Task: estimate the HSE06 on r²SCAN geometries result for an O atom (bonded to 2 In and 1 Zn; 2.56 Å from the defect) at interstitial H (charge -1; as a hydroxyl; nearest metals In at 2.5 Å, In at 2.5 Å, In at 2.8 Å, Zn at 2.8 Å and In at 3.0 Å) in amorphous InGaZnO4 (cooled at 270 K/ps) (remark: such values missed their lab check; a learned potential made the glass; metals trap two of the electrons, and in HSE06 such forms are almost never as stable as charge +1).
Answer: C_Q (e²qQ/h) of ¹⁷O -4.94 MHz

Q: What does LAK + Boltzmann transport with a constant relaxation time give for AlCaPd (space group Pbcm, No. 57) (r²SCAN meta-GGA geometry, axes labelled b, a, c from longest to shortest) (remark: the same calculation in r2SCAN missed its lab check on Hall coefficients for a constant mean free path; so anisotropic that a polycrystal's value can lie far from the mean)?
A: The 295 K ordinary Hall coeff. (low field, B along a, − for electrons, + for holes) is 0.325 ×10⁻¹⁰ m³/C, the 295 K ordinary Hall coeff. (low field, B along b, − for electrons, + for holes) is -6.60 ×10⁻¹⁰ m³/C, the low-field ordinary Hall coefficient RH at 295 K for B ∥ c is -7.98 ×10⁻¹⁰ m³/C and the direction-averaged initial slope dρ_H/dB of the ordinary Hall resistivity at 295 K (negative if electron-like) is -4.75 ×10⁻¹⁰ m³/C.

Q: What does PBEsol ΔSCF on r²SCAN+rVV10 geometries give for a C atom (in C3H8Si; bonded to 2 H and Si) of the adsorbed product of the step O-SiMe3* + H → O-SiMe2(CH2)* + H2 (earlier: SiMe3(NMe2) binds at O-H and loses NMe2 as HNMe2) on (101) surface of α-cristobalite SiO2 with a single-silanol density of 4.9 nm⁻² (adsorption density 0.61 nm⁻²) (remark: its lab check passed, but had no case like this; the product may have lower forms; less sure, as electrons probably drifted into a level that the hole pulls down; about the mean of a spin-split line)?
A: The C 1s core ionization energy (relative to the vacuum level of the surface with no adsorbate, calibrated using one experimental peak) is 290.46 eV.

Q: What does transition-state theory on rev-vdW-DF2//r²SCAN+rVV10 give for the reaction [C4H7O]H* + RuO4 → [C4H7O]ORuO2(OH)* at a full inhibitor layer of butanal (bound by butanal → C4H8O*; 0.9 per nm²) on a-Si3N4 with an areal density of 4.3 per nm² for NH2 and 4.3 per nm² for NH (10 Pa gas pressure, 1.16 nm² cell) (remark: not checked against measurements; its edge-sharing tetrahedra may be unusually reactive; one patch of a glass that a learned potential made; the slab has a lower form; with estimated vibrations)?
A: The log10 of the net rate per site in s⁻¹ at 150 °C, for this reaction in the absence of competing ones is 2.9, the log10 of the net rate per site in s⁻¹ at 250 °C, for this reaction in the absence of competing ones is 2.6 and the log10 of the net rate per site in s⁻¹ at 350 °C, for this reaction in the absence of competing ones is 2.0.

Q: What does ωB97M-V//ωB97X-D3(BJ) give for the gas-phase dissociation AsMe2(SMe)⁻ → AsMe2 + SMe⁻ (remark: not checked against measurements; the ion is at best metastable)?
A: The fragmentation energy at 0 K is 0.57 eV.

Q: What does DFT-PBEsol give for the ledge along [011] on the (100) surface terminated by the Al layer of AlRu (space group Pm-3m, No. 221) (unreconstructed, one layer high, from the vicinal (3 -1 1) surface with terraces 6.3 Å wide, second lowest-energy edge termination in PBEsol at midway chemical potentials, whose least coordinated atom is Al with 4 neighbours, with 1 more Al atom per period than the crystal and its terraces would have, for the Al atom with 11 neighbours within 3.09 Å)?
A: The atomic shift from the bulk-truncated position perpendicular to the vicinal plane (positive toward the vacuum) is -0.08 Å and the average change from bulk in the lengths of bonds to neighboring atoms is -1.8 %.

Q: What does rev-vdW-DF2 give for the reaction Ru(PhEt)(chd)* → Ru(cyclo[C(CHCH3)CHCHCHCHCH])(chd)* + H* on Ru(0001) precovered with 3.8 NH per nm² (1.59 nm² cell, PhEt: ethylbenzene, chd: 1,3-cyclohexadiene)?
A: The carbon-hydrogen distance in the activated complex (bond being broken) is 1.47 Å, the imaginary frequency of the transition state (magnitude, rigid slab) is 883 cm^-1, the total net Bader charge of the adsorbed species in the TS geometry is -0.29 e and the zero-point vibrational energy correction to the forward reaction barrier is -0.14 eV.

Task: estimate the scalar-relativistic Hartree-Fock result for a pair of neutral He and Ag atoms in vacuum (head-on approach along the lowest potential curve found, at the stated c.m. energy) (remark: not checked against measurements).
Answer: apsis of the collision at 1 eV 1.807 Å, apsis of the collision at 3 eV 1.454 Å, apsis of the collision at 10 eV 1.147 Å, apsis of the collision at 30 eV 0.892 Å, apsis of the collision at 100 eV 0.633 Å and apsis of the collision at 300 eV 0.4441 Å

Task: estimate the DFT-r2SCAN result for Ge-doped InAs (F-43m, 6.6×10²⁰ cm⁻³, 3.7% of As sites substituted) (periodic dopant array, charge state q = 0, cell fixed to the undoped r2SCAN+rVV10 lattice, no SOC) (remark: not checked against measurements).
Answer: Fermi level depth below the valence band maximum (undoped host, rigid-band approximation, same hole concentration) 0.203 eV and electronic density of states at EF from the undoped band structure, held rigid with the same number of valence band holes 5e+21 per eV per cm³

Q: What does r²SCAN-D4//ωB97X-D3(BJ) give for the gas-phase dissociation 4-MeC6H4NH2 → C7H7 (SMILES Cc1cc[c]cc1) + NH2 (parent molecule: 4-methylaniline) (remark: not checked against measurements)?
A: The bond dissociation energy D_0 is 4.18 eV.

Task: estimate the DFT-PBEsol result for a kink in the step along [011] on the (100) surface of Ni (space group Fm-3m) (unreconstructed, from the vicinal (11 -2 1) surface with kinks 7.3 Å apart and terraces 9.0 Å wide, mean over the Ni atoms with 7 neighbours within 2.94 Å).
Answer: atomic shift from the bulk-truncated position perpendicular to the vicinal plane (positive toward the vacuum) -0.12 Å, average change from bulk in the lengths of bonds to neighboring atoms -2.0 %, centre of the occupied d band (εd − EF) -1.67 eV and on-site magnetic moment m 0.75 μ_B

Q: What does DFT-HSE06 give for sodium incorporated on the hafnium sublattice in monoclinic HfO2 (space group P2_1/c, No. 14) (spin magnetic moments of 3 and 2 μB in charge states +2 and +1, respectively) (remark: the spin is unsure; the same atoms are lower as another defect; the host also self-traps holes; such barriers missed their lab check, and real ones can be far lower)?
A: The classical thermal barrier for hole capture from the 1D configuration-coordinate model, starting charge state +1 is 0.14 eV.

Task: estimate the r²SCAN+rVV10 result for one V atom on free-standing monolayer 1H-MoS2 with one Mo vacancy (remark: not checked against measurements; leaving the opening costs more).
Answer: Eb for penetration through the sheet, from the most stable site 5.91 eV

Q: What does DFT-r2SCAN give for Zr on Mg's site in MgO (space group Fm-3m) (in its lowest form at each charge) (remark: the supercell may bias an open shell's anisotropy; not checked against measurements)?
A: The min. slope of formation energy vs. (001) biaxial tensile strain across orientational variants of the defect, charge 0 is -170 meV/%, the upper bound over defect orientations of the formation energy change per unit tensile biaxial strain in the (001) plane, defect charge 0 is -122 meV/%, the lowest slope of formation energy vs. tensile strain among defect orientations, uniaxial stress along [110], charge 0 is -81 meV/% and the dE_f/dε for uniaxial stress ∥ [110] (ε > 0 in tension, q = 0, max. over orientations) is -58 meV/%.

Q: What does HSE06 on r²SCAN geometries give for an H atom (neighbours In at 1.99 Å (which has 5 O), In at 2.08 Å (4 O); nearest O at 2.54 and 2.71 Å) at an O vacancy holding one H (charge +1; as H on metal; the missing O was bonded to 3 In; nearest metals In at 2.1 Å, In at 2.2 Å, In at 2.4 Å, In at 3.1 Å and In at 3.2 Å) in a-InGaZnO (In:Ga:Zn = 4:2:3) (remark: such values missed their lab check, which had only other elements; a learned potential made the glass)?
A: The nuclear quadrupole coupling constant C_Q of ²H is 0.024 MHz and the EFG asymmetry parameter η is 0.83.

Q: What does BEEF-vdW on rescaled rev-vdW-DF2 geometries give for one F atom filling a single Si vacancy 4.4 Å beneath the Co/Si-terminated (100) facet of CoSi (remark: the same calculation in rev-vdW-DF2 missed its lab check on pure metals; the clean slab may be magnetic)?
A: The substitutional formation energy E_f (μ_F from gaseous HF minus 1/2 H2, μ_Si from bulk solid Si) is 4.50 eV.